DFT results

## iron cobalt silicide FeCo$_{6}$Si$_{3}$ (P2$_{1}$/m, #11)
DFT (r2SCAN) results
magnetization: 1.10 T
spin polarisation at the Fermi level: 49 %

## francium americium selenide FrAmSe$_{4}$ (P4/nbm, #125)
r²SCAN+rVV10 results
magnetization: 0.39 T
spin polarisation at the Fermi level: 84 %

## magnesium manganese iron oxide MgMnFeO$_{4}$ (P4$_{1}$22, #91)
r²SCAN+U results
magnetization: 0.16 T

## francium rubidium americium fluoride Fr$_{2}$RbAmF$_{6}$ (R-3m, #166)
DFT (r2SCAN) results
magnetization: 0.29 T

## lanthanum cobalt gold germanide LaCoAuGe$_{2}$ (I-4m2, #119)
DFT (r2SCAN) results
magnetization: 0.21 T
spin polarisation at the Fermi level: 0.0 %

## VCoNiAl (F-43m)
DFT (r2SCAN) results
magnetization: 0.73 T
spin polarisation at the Fermi level: 96 %

## Zr$_{3}$Pd$_{2}$Zn intermetallic (P4mm, #99)
DFT (r2SCAN) results
magnetization: 0.063 T
spin polarisation at the Fermi level: -22 %

## Ti$_{4}$Mn$_{3}$Rh intermetallic (Pmmm, #47)
DFT (r2SCAN) results
magnetization: 0.16 T
spin polarisation at the Fermi level: -73 %

## manganese cobalt germanide Mn$_{4}$Co$_{11}$Ge$_{5}$ (R-3m, #166)
DFT (r2SCAN) results
magnetization: 1.31 T
spin polarisation at the Fermi level: 26 %

## MnNi5 (Amm2)
DFT (r2SCAN) results
magnetization: 1.27 T
spin polarisation at the Fermi level: -67 %

## Y3GaS (Cmcm)
r²SCAN+rVV10 results
magnetization: 0.052 T
spin polarisation at the Fermi level: 20 %

## strontium manganese scandium oxide Sr$_{2}$MnScO$_{6}$ (Fm-3m, #225)
r²SCAN+U results
magnetization: 0.38 T
spin polarisation at the Fermi level: -99 %

## potassium plutonium chloride K$_{2}$Pu$_{2}$Cl$_{7}$ (Cmmm, #65)
r²SCAN+U results
magnetization: 0.37 T
spin polarisation at the Fermi level: 100 %

## silver manganese tin selenide AgMn$_{2}$SnSe$_{4}$ (I-42m, #121)
r²SCAN+rVV10 results
magnetization: 0.49 T

## cesium magnesium manganese chloride CsMgMn$_{2}$Cl$_{8}$ (P-3, #147)
r²SCAN+U+rVV10 results
magnetization: 0.33 T
spin polarisation at the Fermi level: 100 %

## Ni$_{7}$Pt$_{4}$ intermetallic (P-1, #2)
DFT (r2SCAN) results
magnetization: 0.60 T
spin polarisation at the Fermi level: -64 %